First-principles data

MoF4/Mo(110) was studied in rev-vdW-DF2 (remark: this method missed its lab check on binding energies), where its ΔG_ads (harmonic approximation, 200 °C, 10 Pa) equals -2.81 eV, its ΔG_ads (harmonic approximation, 300 °C, 10 Pa) equals -2.50 eV and its ΔG_ads (harmonic approximation, 400 °C, 10 Pa) equals -2.20 eV.